Calculated properties

r2SCAN+rVV10 predicts that the band of the N-C stretch of CH2 bonded to C and N (mixed with the N-C stretch of CH3 bonded to N; skeletal bend at Hf bonded to two N and two O; 2 modes per cell) at the reacting site after the step O-H* + O-Hf(NEtMe)3* → (O)2Hf(NEtMe)2* + HNEtMe (earlier: Hf(NEtMe)4 binds at O-H and loses NEtMe as HNEtMe) on OH-terminated amorphous SiO2 (4.1 OH nm⁻²) (cell covering 1.5 square nanometres) (remark: one small patch, and a learned potential made the glass; the product may have lower forms) has a mean length of the stretching bonds of 1.457 Å, a Cartesian force constant between the bond's two atoms (along the bond) of 18.7 eV/Å² and a share of the named motion in the band of 23 %. r2SCAN ΔSCF on r2SCAN+rVV10 geometries gives a C atom (bonded to H, O and 2 C) of intact adsorbed iPrOH on bare TiN(100) (coverage 0.86 per nm²) (remark: not checked against measurements; the hole is probably overscreened in this small cell) a core-level C 1s binding-energy shift (relative to C bonded to H, O and 2 C in gaseous iPrOH, after adding the adsorbate-free surface's work function) of -1.46 eV and a final-state (screening) part of the C 1s shift (relative to C bonded to H, O and 2 C in gaseous iPrOH, after adding the adsorbate-free surface's work function) of -2.06 eV. ωB97M-V//r2SCAN+rVV10 predicts that the reaction [C2H5O]* + Mo(cht)(CO)3 → [C2H5O]Mo(cht)(CO)2* + CO (Mo(cht)(CO)3 = tricarbonyl(cycloheptatriene)molybdenum) at a full inhibitor layer of ethanol (bound by EtOH + OH* → C2H5O* + H2O; 5.4 per nm²), less one molecule per cell, on a-Al2O3 with a surface OH coverage of 7.2 per nm² (cell footprint 1.11 nm²) (remark: not checked against measurements; a spectator ligand has slipped on or left its metal; from a constrained structure, not a true saddle; one patch of a glass that a learned potential made; the slab has a lower form) has a transition-state energy (relative to the separated reactants) of 0.12 eV and an activation barrier (from the adsorbed state) of 1.14 eV. PBEsol ΔSCF on r2SCAN+rVV10 geometries predicts that a Ga atom (in CH3Ga; bonded to C, and to 2 Ru of the surface) of reacted GaMe3 (split into CH3Ga (on Ru), CH3 (on Ru) and CH3 (on Al and Ru)) on bare RuAl(110) (coverage 1.00 per nm²) (remark: not checked against measurements; other products may be lower) has a core-level Ga 2p3/2 binding-energy shift (relative to Ga bonded to 3 C in gaseous GaMe3, after adding the adsorbate-free surface's work function) of -2.13 eV.